Calculations on hexagonal BN (0001)/YNiSb (110) with r2SCAN+rVV10 with HSE06 band edges yield a band offset VBM(BN) − VBM(YNiSb) of -3.87 eV and a band offset CBM(BN) − CBM(YNiSb) of 1.24 eV. With r2SCAN+rVV10 with HSE06 band edges, we obtain for HfGeO4 (001)/OsSi (100) a band offset VBM(HfGeO4) − VBM(OsSi) of -4.50 eV and a band offset CBM(HfGeO4) − CBM(OsSi) of 0.951 eV. Calculations on SrPd5 (10-10) on a KNdS2 (0001) substrate, fit 3 with r2SCAN+rVV10 yield a shortest interfacial contact distance of 3.09 Å and an interfacial dipole energy of 2.87 eV. With r2SCAN+rVV10 with HSE06 band edges, we obtain for Ca4Sb2O (001)/CaCl2 (100), fit 2 a band offset VBM(Ca4Sb2O) − VBM(CaCl2) of 3.65 eV and a band offset CBM(Ca4Sb2O) − CBM(CaCl2) of -2.03 eV. With r2SCAN+rVV10, we obtain for F-43m InSb(111)B on R-3 La4Ti3O12(0001), fit 2 a work of interfacial separation of 0.809 J/m^2, a shortest interfacial contact distance of 2.11 Å and an interfacial dipole energy of 2.10 eV. Calculations on a vertical LaOI/SiH heterostructure of monolayers with r2SCAN+rVV10 with HSE06 band edges yield a band offset CBM(LaOI) − CBM(SiH) of 0.173 eV. Calculations on La2SiO5 (100) on a BaSiF6 (10-10) substrate with r2SCAN+rVV10 yield a work of interfacial separation of 0.576 J/m^2, a shortest interfacial contact distance of 2.62 Å and an interfacial dipole energy of -1.07 eV. With r2SCAN+rVV10, we obtain for Cmcm V2B3(010) on C2/m TiO(20-1) a work of interfacial separation of 5.78 J/m^2, a shortest interfacial contact distance of 2.01 Å and a Φ(V2B3) − Φ(TiO) of 1.46 eV. Calculations on CoGa3 (100) on a CdTe (110) substrate with r2SCAN+rVV10 (remark: this method failed a lab check: work of separation) yield a work of interfacial separation of 1.04 J/m^2. Calculations on InAs (110)/MgB4 (101), fit 2 with r2SCAN+rVV10 with HSE06 band edges yield a band offset VBM(InAs) − VBM(MgB4) of -0.806 eV and a band offset CBM(InAs) − CBM(MgB4) of -1.19 eV. Calculations on LaP (100) on a SrTiO3 (100) substrate with r2SCAN+rVV10 yield a work of interfacial separation of 0.984 J/m^2, a shortest interfacial contact distance of 2.42 Å and an interfacial dipole energy of -0.0545 eV. Calculations on Zn (0001) on an AlInN2 (110) [wurtzite (10-10)] substrate with r2SCAN+rVV10 yield a shortest interfacial contact distance of 1.98 Å and an interfacial dipole energy of 0.337 eV. Calculations on P4/mmm FePt(001) on R-3m YOF(0001) with r2SCAN+rVV10 (remark: this method failed a lab check: work of separation) yield a work of interfacial separation of 0.637 J/m^2. With r2SCAN+rVV10, we obtain for Sr (0001) on a cubic ZnS (110) substrate (remark: this method failed a lab check: work of separation) a work of interfacial separation of 1.59 J/m^2. With r2SCAN+rVV10, we obtain for Pm-3m BaZrO3(110) on Fm-3m HfO2(110), fit 2 a work of interfacial separation of 2.46 J/m^2, a shortest interfacial contact distance of 1.99 Å and an interfacial dipole energy of -0.0365 eV. With r2SCAN, we obtain for Sc2Sn [Pnma] a relative mass increase Δm/m0 for the first Mg uptake step of 3.9 %. Calculations on a (10-11)-oriented trigonal Fe1 Ga3 Mn4 surface [#162] with r2SCAN yield a workfunction of 4.33 eV. Calculations on Fm-3m Al(111) on Fm-3m PrH2(111) with r2SCAN+rVV10 yield a work of interfacial separation of 1.47 J/m^2, a shortest interfacial contact distance of 1.90 Å and a Φ(Al) − Φ(PrH2) of 1.32 eV. Calculations on CoSi2 (110) on a TiPtGe (110) substrate with r2SCAN+rVV10 yield a shortest interfacial contact distance of 2.35 Å and an interfacial dipole energy of 0.945 eV. Calculations on Pt (111) on a Ta5Si3 (101) substrate with r2SCAN+rVV10 yield a work of interfacial separation of 5.25 J/m^2, a shortest interfacial contact distance of 2.44 Å and a Φ(Pt) − Φ(Ta5Si3) of 1.60 eV. Calculations on rhombohedral Al2O3 (11-23) on a MgS (100) substrate with r2SCAN+rVV10 yield a work of interfacial separation of 1.32 J/m^2, a shortest interfacial contact distance of 2.02 Å and an interfacial dipole energy of -0.959 eV. With r2SCAN+rVV10, we obtain for P-3m1 ZrSe2(0001) on Fm-3m Mg2Si(111) a work of interfacial separation of 0.635 J/m^2, a shortest interfacial contact distance of 2.75 Å and an interfacial dipole energy of 1.89 eV. With r2SCAN, we obtain for a film of MnRh on amorphous Al2O3 (remark: a learned potential made the glass) a work function of the separated electrode of 4.52 eV and an unrelaxed work of separation of 1.48 J/m^2. With r2SCAN+rVV10, we obtain for C2/m TaSb2(20-1) on P-3m1 Ge2Sb2Te5(0001) a shortest interfacial contact distance of 3.33 Å and an interfacial dipole energy of 0.305 eV. Calculations on rhombohedral Ga4 Hg1 Sb4 Te1 [#160] with r2SCAN+rVV10 yield a formation energy per atom of -0.19 eV atom⁻¹. With r2SCAN+rVV10 with HSE06 band edges, we obtain for Rb2PtS2 (011)/Cu3AsS4 (010) a band offset VBM(Rb2PtS2) − VBM(Cu3AsS4) of 0.275 eV and a band offset CBM(Rb2PtS2) − CBM(Cu3AsS4) of 1.72 eV. Calculations on LaSi2 on SiGe(110) with r2SCAN yield an interfacial energy of 0.869 J/m^2. Calculations on Cr2AlC (0001) on a WS2 (0001) substrate with r2SCAN+rVV10 yield a shortest interfacial contact distance of 2.26 Å and an interfacial dipole energy of 0.209 eV. Calculations on a vertical MgCl2/MoO3 heterostructure of monolayers with r2SCAN+rVV10 yield an interlayer binding energy of 7.30 meV/Å^2, an interlayer spacing of 2.98 Å and an interface dipole potential step of -0.00540 eV. With r2SCAN+rVV10, we obtain for P63/mmc C(0001) on Pm-3m LaZn(110) a work of interfacial separation of 0.891 J/m^2, a shortest interfacial contact distance of 2.69 Å and a Φ(C) − Φ(LaZn) of 1.13 eV. With r2SCAN+rVV10 with HSE06 band edges, we obtain for cubic CdS (111)A/rhombohedral InSe (0001) a band offset VBM(CdS) − VBM(InSe) of 0.266 eV and a band offset CBM(CdS) − CBM(InSe) of 1.25 eV. Calculations on BaAu2P4 (011) with a ThP (100) overlayer with r2SCAN+rVV10 with HSE06 band edges (remark: this method failed a lab check: a barrier's change between two metals on one substrate) yield an n-SBH of 0.285 eV and a p-SBH of 0.481 eV.